Simulation summary

crystal	space group	case	functional	remark	common logarithm of the equilibrium pair formation constant at 100 °C (pairs over the product of unbound solutes, each normalised per host atom, at infinite dilution)	common logarithm of the equilibrium pair formation constant at 400 °C (pairs over the product of unbound solutes, each normalised per host atom, at infinite dilution)
copper (Cu)	Fm-3m	Ti_Cu-H_i pair, supercell with 108 lattice sites	PBEsol on rescaled r2SCAN geometries	not checked against measurements; only an order of magnitude, with no vibrational entropy	2.2	1.8
Al	Fm-3m	O-O pair (interstitial O), 108-site supercell	DFT-r2SCAN	not checked against measurements; only an order of magnitude, with no vibrational entropy	4.8	2.9